Computed values

Compound; System; Theory; Intrinsic atomic orbital partial charge on magnesium [e]; Malonate group charge from IAO analysis [e]; IAO fragment charge of the hydroxido ligand [e]; ⟨q_IAO⟩ of the H₂O ligands [e]; Highest IAO charge on any H atom [e]
aqueous [Mg(C3H2O4)(OH)(H2O)3]⁻; "octahedral, singlet, ligand bound by 2 carboxyl O; ligand, in any protonation state: malonate"; ωB97M-V/SMD//B3LYP-D4 with no outer waters; 1.64; -1.86; -0.83; 0.01; 0.429